FeAsO₄ [Cmcm], element: Li by r²SCAN+U => mean binding energy of Li in the voids 3.25 eV per atom, mean voltage on filling with Li 3.25 V, swelling on filling with Li 9.3 %, Li atoms taken up per formula unit 1, mean voltage of filling it with Li 3.25 V
Fe2F7 [Imma], element: Li by r²SCAN+U => average binding energy of interstitial Li 6.09 eV/atom, average Li intercalation voltage 6.09 V, volume increase of the Li-filled structure relative to the unfilled host 8.4 %, lithium uptake in atoms per formula unit 0.5, energy of the Li-filled structure relative to competing phases 56 meV per atom
chromium oxide (Cr₅O₁₂) [Pbcn], element: Li by r²SCAN+U => average binding energy of interstitial Li 3.26 eV/atom, average Li intercalation voltage 3.26 V, volume increase of the Li-filled structure relative to the unfilled host 1.9 %, lithium uptake in atoms per formula unit 2, energy of the Li-filled structure relative to competing phases 88 meV per atom
nickel indium fluoride (NiInF₆) [C2], element: Li by r²SCAN+U => mean binding energy of Li in the voids 6.38 eV per atom, mean voltage on filling with Li 6.38 V, swelling on filling with Li 6.1 %, energy above rivals once filled with Li -6 meV per atom, mean voltage of filling it with Li 6.38 V
ordered inverse spinel Mg₂VO₄ [P4₁22], element: Li by r²SCAN+U => average binding energy of interstitial Li 2.31 eV/atom, average Li intercalation voltage 2.31 V, volume increase of the Li-filled structure relative to the unfilled host -0.8 %, lithium uptake in atoms per formula unit 1, energy of the Li-filled structure relative to competing phases 14 meV per atom
YCu3O6 [C2/m], element: Li by DFT-r2SCAN => average binding energy of interstitial Li 3.62 eV/atom, average Li intercalation voltage 3.62 V, volume increase of the Li-filled structure relative to the unfilled host 1.7 %, lithium uptake in atoms per formula unit 1, energy of the Li-filled structure relative to competing phases 121 meV per atom
CrAsO₄ [I4₁md], element: Li by r²SCAN+U => average binding energy of interstitial Li 2.12 eV/atom, average Li intercalation voltage 2.12 V, volume increase of the Li-filled structure relative to the unfilled host 49.4 %, lithium uptake in atoms per formula unit 2, energy of the Li-filled structure relative to competing phases 244 meV per atom
monoclinic FeNbO₄ [P2/c], element: Li by r²SCAN+U => average binding energy of interstitial Li 2.06 eV/atom, average Li intercalation voltage 2.06 V, volume increase of the Li-filled structure relative to the unfilled host 11.4 %, lithium uptake in atoms per formula unit 1, energy of the Li-filled structure relative to competing phases 58 meV per atom
copper manganese oxide (CuMn₂O₅) [P1̄], element: Li by r²SCAN+U => average binding energy of interstitial Li 3.46 eV/atom, average Li intercalation voltage 3.46 V, volume increase of the Li-filled structure relative to the unfilled host 6.5 %, energy of the Li-filled structure relative to competing phases 22 meV per atom
nickel gallium fluoride (NiGaF₆) [P1̄], element: Li by r²SCAN+U => average binding energy of interstitial Li 6.08 eV/atom, average Li intercalation voltage 6.08 V, volume increase of the Li-filled structure relative to the unfilled host 11.5 %, lithium uptake in atoms per formula unit 1, energy of the Li-filled structure relative to competing phases 36 meV per atom
cobalt chromium vanadium oxide (CoCrVO₇) [P1], element: Li by DFT-r2SCAN => average binding energy of interstitial Li 4.00 eV/atom, average Li intercalation voltage 4.00 V, volume increase of the Li-filled structure relative to the unfilled host 10.4 %, lithium uptake in atoms per formula unit 1, energy of the Li-filled structure relative to competing phases 37 meV per atom
lithium titanium oxide (LiTi₂O₄) [R3̄m], element: Li by r²SCAN+U => average binding energy of interstitial Li 1.24 eV/atom, average Li intercalation voltage 1.24 V, volume increase of the Li-filled structure relative to the unfilled host 1.4 %, energy of the Li-filled structure relative to competing phases 20 meV per atom, max. Li insertion strain (fully filled) 1.6 %
ZnCoF6 [R-3], element: Li by r²SCAN+U => average binding energy of interstitial Li 6.02 eV/atom, average Li intercalation voltage 6.02 V, volume increase of the Li-filled structure relative to the unfilled host 12.6 %, lithium uptake in atoms per formula unit 1, energy of the Li-filled structure relative to competing phases 36 meV per atom
copper vanadium fluoride (CuVF₈) [P1̄], element: Li by r²SCAN+U => average binding energy of interstitial Li 5.45 eV/atom, average Li intercalation voltage 5.45 V, volume increase of the Li-filled structure relative to the unfilled host 4.4 %, lithium uptake in atoms per formula unit 1, energy of the Li-filled structure relative to competing phases 30 meV per atom
chromium titanium oxide (CrTiO₄) [Pmn2₁], element: Li by r²SCAN+U => average binding energy of interstitial Li 3.91 eV/atom, average Li intercalation voltage 3.91 V, volume increase of the Li-filled structure relative to the unfilled host 4.1 %, lithium uptake in atoms per formula unit 0.5, energy of the Li-filled structure relative to competing phases 50 meV per atom
CaNiMnO5 [P-1], element: Li by r²SCAN+U => average binding energy of interstitial Li 3.43 eV/atom, average Li intercalation voltage 3.43 V, volume increase of the Li-filled structure relative to the unfilled host 3.6 %, lithium uptake in atoms per formula unit 0.5, energy of the Li-filled structure relative to competing phases 24 meV per atom
GdCu₆O₈I [Fm3̄m] by DFT-r2SCAN => average binding energy of interstitial Li 2.64 eV/atom, volume increase of the Li-filled structure relative to the unfilled host 5.7 %, average Li intercalation voltage 2.64 V, lithium uptake in atoms per formula unit 1, energy of the Li-filled structure relative to competing phases 11 meV per atom
nickel vanadium fluoride (NiVF₈) [Pc], element: Li by r²SCAN+U => mean binding energy of Li in the voids 6.24 eV per atom, mean voltage on filling with Li 6.24 V, swelling on filling with Li 5.7 %, energy above rivals once filled with Li 34 meV per atom, mean voltage of filling it with Li 6.24 V
YCu₅O₈Cl [Immm], element: Li by DFT-r2SCAN => mean binding energy of Li in the voids 4.43 eV per atom, mean voltage on filling with Li 4.43 V, swelling on filling with Li 1.1 %, energy above rivals once filled with Li 25 meV per atom, mean voltage of filling it with Li 4.43 V
CuAsO₄ [C2/c], element: Li by DFT-r2SCAN => average binding energy of interstitial Li 4.43 eV/atom, average Li intercalation voltage 4.43 V, volume increase of the Li-filled structure relative to the unfilled host 3.1 %, lithium uptake in atoms per formula unit 1, energy of the Li-filled structure relative to competing phases 4 meV per atom
iron chromium oxide (Fe₂Cr₃O₁₂) [Pbcn], element: Li by r²SCAN+U => average binding energy of interstitial Li 3.36 eV/atom, average Li intercalation voltage 3.36 V, volume increase of the Li-filled structure relative to the unfilled host -1.0 %, lithium uptake in atoms per formula unit 0.5, energy of the Li-filled structure relative to competing phases 18 meV per atom
copper nickel fluoride (CuNiF₆) [P1̄], element: Li by DFT-r2SCAN => average binding energy of interstitial Li 5.69 eV/atom, average Li intercalation voltage 5.69 V, volume increase of the Li-filled structure relative to the unfilled host 11.1 %, lithium uptake in atoms per formula unit 1, energy of the Li-filled structure relative to competing phases 28 meV per atom
NiMnF6 [R-3], element: Li by r²SCAN+U => average binding energy of interstitial Li 4.42 eV/atom, average Li intercalation voltage 4.42 V, volume increase of the Li-filled structure relative to the unfilled host 10.9 %, lithium uptake in atoms per formula unit 1, energy of the Li-filled structure relative to competing phases 53 meV per atom
FeNb2O6 [P1], element: Li by r²SCAN+U => average binding energy of interstitial Li 1.81 eV/atom, average Li intercalation voltage 1.81 V, volume increase of the Li-filled structure relative to the unfilled host -1.9 %, energy of the Li-filled structure relative to competing phases 95 meV per atom, max. Li insertion strain (fully filled) 1.7 %